formula; space group; functional; DOS at EF [per eV per atom]
Ti6FeZn5; Immm; r2SCAN; 0.55
Sr2IrInC; P4/mmm; r2SCAN; 0.40
Zr5Al3; P6_3/mcm; r2SCAN; 0.97
Rh12Ir3Cu; P4/mmm; r2SCAN; 1.14
Ag6CoF12; P-1; r2SCAN+U; 0.36
La2CuPuS5; Cmc2_1; r2SCAN; 0.036
TaCrIr2; I4/mmm; r2SCAN; 0.68
ordered ScTiSb0.5As0.5; I4mm; r2SCAN; 0.56
La4AlSbN; Cmcm; r2SCAN+rVV10; 0.70
HfTi3; Pmmn; r2SCAN; 0.84
Ti2VAlC; P4/mmm; r2SCAN; 0.26
Ba4InO; Cmcm; r2SCAN+rVV10; 0.20
Ta2Nb5Au; I4/mmm; r2SCAN; 0.82
MnCo3; I4/mmm; r2SCAN; 0.62
ScCoRh2Ga4; R-3m; r2SCAN; 0.39
Y3Pt4Ge2; C2/m; r2SCAN; 0.43
YFe4As12; Im-3; r2SCAN; 0.30
Sc5Ni2Ge; I4/mcm; r2SCAN; 0.96
Y2Ir3PtAl4; P-4m2; r2SCAN; 0.45
LiScPtIn; F-43m; r2SCAN; 0.66
KCuZrTe2Se; Cmcm; r2SCAN+rVV10; 0.023
ScHfNi4; F-43m; r2SCAN; 0.68
Sr2NiZn4Ga3; P-4m2; r2SCAN; 0.39
Nb4Cr2Si5; Ibam; r2SCAN; 0.56
MgFeRh2; P4/mmm; r2SCAN; 0.29
Sr2Ni4GeP3; P4mm; r2SCAN; 0.60
Y8CoZn2; C2/m; r2SCAN; 0.51
W4O10(PO4); P212121; r2SCAN+U; 0.064
LaFeSi; Pnma; r2SCAN; 0.53
Ca6Ag2Zn; Fmmm; r2SCAN; 0.83
Y2CoIr4P3; P-4m2; r2SCAN; 0.38
Sc4FeAu3; P4/mmm; r2SCAN; 0.82